| crystal | space group | method | result |
|---|---|---|---|
| Ba2H2Te | P-3m1 | G₀W₀@r2SCAN (with r2SCAN's spin-orbit coupling added) | calculated direct QP gap (G₀W₀+SOC) 3.43 eV; calculated energy difference between the lowest direct and fundamental quasiparticle gaps (G₀W₀ including spin–orbit coupling) 0.34 eV |
| Zr5Pb3Sb | P63/mcm | DFT-r2SCAN | average volume per atom 23 Å^3/atom |
| Li4H3F | P3m1 | DFT-r2SCAN | total (electronic + ionic) dielectric constant 6 |
| Ge2HBr·2H2O | Cm | DFT-HSE06 | calculated lowest direct bandgap 1.36 eV |